DFT results

Sn$_2$Ag$_4$Se$_5$ [#166], (10$\bar{1}$1) surface plane, slab thickness = 3.6 Å by DFT-r2SCAN => density of electronic states g(E) within roughly 0.2 eV on either side of the Fermi level 0.613 states/eV per atom
RhMo$_5$Nb$_6$ [#71], (001) surface plane, slab thickness = 6.8 Å by DFT-r2SCAN => mean nearest-neighbour (NN) spacing 2.721 angstrom, slab thickness between the outermost nuclei 4.445 angstrom, closest atom–atom distance 2.694 angstrom
BaNiCu2 [R-3m], Fe substituting for Cu, 1 in 16 by PET-OMat-S (machine-learned potential) => substitution energy E$_{sub}$ 0.69 eV
alpha-WP$_2$, neutral P self-interstitial, W-rich limit, 36-atom supercell by DFT-HSE06 (remark: doubtful: it includes the strain energy of another functional's geometry) => formation energy E$_f$ 5.03 eV
In$_3$P$_2$Sb [#36], (110) surface plane, slab thickness = 8.4 Å by DFT-r2SCAN => CBM depth below vacuum 3.76 eV
La5GeSe4 [I4/m], neutral H interstitial, 30-atom cell by DFT-PBEsol => density of electronic states g(E) within roughly 0.4 eV on either side of the Fermi level 0.467 states/eV per atom
Nb5As4 [I4/m], Ta substituting for Nb (12-fold site), 1 in 15 by DFT-r2SCAN => density of electronic states g(E) within roughly 0.4 eV on either side of the Fermi level 0.402 states/eV per atom
TiZrN [#59] by DFT (LDA) => density of electronic states g(E) within roughly 0.2 eV on either side of the Fermi level 0.777 states/eV per atom
NiIr$_9$Ti$_2$ [#123], neutral Ir antisite on the Ti site, supercell of 48 atoms by DFT-HSE06 => density of electronic states g(E) within roughly 0.4 eV on either side of the Fermi level 0.633 states/eV per atom
Al$_2$NiRhLa [#129] by DFT-PBEsol => cell volume per atom 17.7 Å³/atom
Ga$_6$P$_2$AsSb$_3$ [#156], neutral vacant Ga site (next to 3 As and 1 Sb), supercell of 36 atoms by TM (remark: doubtful: the moment doesn't fit the electron count, so bands are partly filled on this k-mesh) => total spin moment per cell 0.630 Bohr magnetons, largest local magnetic moment (spin contribution) 0.072 Bohr magnetons
Pt$_4$Ti$_3$Si$_4$ [#12], Si-site Sn (next to 6 Pt and 3 Ti), on 1 of 12 sublattice sites by PET-OMAD-S (machine-learned potential) => substitution energy E$_{sub}$ 1.71 eV
MnCeSi [#129], Si-site Ge, on 1 of 8 sublattice sites by r2SCAN+SOC => density of electronic states g(E) within roughly 0.4 eV on either side of the Fermi level 1.748 states/eV per atom
Mg3Ag3Zn2 [Immm], (010) surface, 11.2 Å film by DFT-r2SCAN => mean nearest-neighbour (NN) spacing 2.762 angstrom, slab thickness between the outermost nuclei 9.379 angstrom, closest atom–atom distance 2.682 angstrom
Pb$_4$SeTe$_3$ [#65], neutral Pb antisite on the Te site (site 2 of 2), 32-site supercell, all Δμ = 0 relative to the elemental phases by DFT-r2SCAN => formation energy E$_f$ 2.38 eV
V$_5$S$_8$ [#12], vanadium-site Mo (site 2 of 3), on 1 of 10 sublattice sites by DFT-r2SCAN (remark: doubtful: the cells may be in different spin or electronic states, so their differences needn't come from the stated change) => substitution energy E$_{sub}$ 0.35 eV